crystal; symmetry; case; method; ΔH_f (E_F = E_VBM + E_g/2) [eV]
triclinic SrWON2; P1, no. 1; H_i, in the growth that favours it most; r²SCAN with HSE06 band edges; 0.56
monoclinic Mg2HgSe3; Cc, no. 9; V_Se, site 4a at 0.37 0.09 0.12, in the growth that favours it most; r²SCAN+rVV10 with HSE06 band edges; 1.93